Computed values

1. Y<sub>4</sub>MgSe<sub>7</sub> in Cm, monoclinic: LDA calculated smallest direct gap 1.056 eV
2. PbBaO<sub>3</sub> in C2/m, monoclinic: DSH calculated smallest direct gap 3.718 eV
3. α-GaAgO<sub>2</sub> in R-3m, rhombohedral, -3% equibiaxial strain in (0001): rVV10 calculated smallest direct gap 1.704 eV [lab value: unstrained GaAgO2 (β, Pna21): band gap 2.1 eV]
4. normal spinel Al<sub>2</sub>MgO<sub>4</sub>, (111)-plane biaxial strain: -2.4%, cell clamped out of plane: optB88-vdW calculated smallest direct gap 5.999 eV
5. TiHf<sub>2</sub>S<sub>6</sub> in P-3m1, trigonal, +2% equibiaxial strain in (0001): r2SCAN+D3(BJ) calculated smallest direct gap 0.581 eV
6. ordered Ge<sub>0.2</sub>Si<sub>0.8</sub>C in Imm2, orthorhombic: HSE06 calculated smallest direct gap 2.226 eV
7. ordered AlAs<sub>0.25</sub>Sb<sub>0.75</sub> in Amm2, orthorhombic, pressurized to 2 GPa: DD-RSH-CAM calculated smallest direct gap 1.100 eV
8. SnS<sub>2</sub> in Fd-3m, cubic: DD-RSH-CAM calculated smallest direct gap 2.665 eV [lab value: SnS2 (CdI2 type, P-3m1): smallest direct gap 2.88 eV (single crystal, forbidden direct transitions, optical absorption)]